Task: estimate the ωB97M-V/SMD//B3LYP-D4 result for Si–N bond cleavage in the silicon nitride cluster model Si(NHSiH3)(OH)2-NHSiH3 by F⁻ with NH4⁺ in aqueous solution (3 further explicit waters, etchant at 1 mol/L, its parts already together, associative path) (remark: this method missed its lab check; ωB97M-V's Si-N barriers are far below those from measured etch rates).
Answer: Gibbs free energy barrier at 25 °C (largest rise from the reactants or any preceding minimum) 41.6 kJ/mol and log10 of the reaction rate per bond in 1/s from the Eyring equation at 25 °C with the preassociated etchant complex at 1 M 5.5

Q: What does ωB97M-V/SMD//B3LYP-D4 give for the second transition state of F⁻ attack on the SnO model cluster Sn(OH)-OSnOH in aqueous solution (Sn–O cleavage pathway) (3 further explicit waters, etchant at 1 mol/L, a path on which the metal first binds the new group; at this point: Sn-O breaks)?
A: The Wiberg bond order between the central Sn and the leaving O is 0.06, the IAO partial charge of the central Sn is 1.11 e and the IAO-derived partial atomic charge on the O being displaced is -0.94 e.

Task: estimate the HSE06-D3(BJ)//r2SCAN+rVV10 with a ωB97M-V cluster correction result for the reaction Zn-O-H* + LaCp3 → Zn-O-La(C5H5)2* + CpH (next cycle's ligand exchange; following O-H* + ZnMe2 → O-ZnMe* + CH4 and then O-ZnMe* + H2O → O-Zn(OH)* + CH4; the grafted Zn is bonded to one O and one OH of the surface) on OH-terminated α-cristobalite SiO2(101) with 4.9 OH nm⁻² as single silanols (1.63 nm² cell) (remark: r2SCAN+rVV10 missed its lab check on barriers; other bonds change too).
Answer: barrier height ΔE‡ referenced to the adsorbed reactant state 0.56 eV, TS energy relative to isolated reactants -1.14 eV, activation barrier for the reverse reaction, starting from the adsorbed products 0.80 eV and overall energy barrier including desorption (largest rise from any state to a subsequent one) 0.76 eV

Task: estimate the RPBE result for Sn diffusion along the coincidence interface of Cu(111) with β-Si3N4(0001) (matched at 9:1 surface cells, rotated by 0°, Si3N4 strained by -0.3% and -0.3%) (remark: the same calculation in r2SCAN missed its lab check; an idealized interface).
Answer: E_a along [-101], with any defect formation energy included 1.50 eV and E_a along [1-21], with any defect formation energy included 1.50 eV